Compound  Space group  Case  Theory  Remark  Computed band gap [eV]
Al4 La1 O9 Sc1  Cm  -  DFT (PBEsol)  -  2.13
Br1 Po1 Sb1  P3m1  -  vdW-DF-cx  -  0.26
Bi1 In1 Se2  R3m  +1% [1-100] uniaxial strain  HSE06 hybrid DFT  -  0.61
F5 Sc1 Sr1  Immm  -  HSE06 hybrid DFT  -  8.96
Cu2 Hf1 S2 Se1  C2/m  -  HSE06 hybrid DFT  -  1.43
C8H16N2O8S2  P-1  at 2 GPa  HSE06+D3(BJ)  -  4.56
C₁₀H₈Br₂F₂Sb₂Pd  P-1  -  r2SCAN+rVV10  -  0.00
Al1 Ni12 P3  P4/mmm  external pressure of 3 GPa  HISS  -  0.00
Nb2 Ru3 Sn2  R3m  -  DFT-LDA  doubtful: the gap is so narrow that the bands may be crossed or inverted  0.03
Br5 I1 Mg2 Mn1  Cm  NM calculation  r2SCAN+rVV10  -  0.00
B4BiAsSb2  Amm2  -  HSE06 hybrid DFT  -  1.04
Al2 As3 Ga2 N1  P-4m2  -  HSE06 hybrid DFT  -  1.19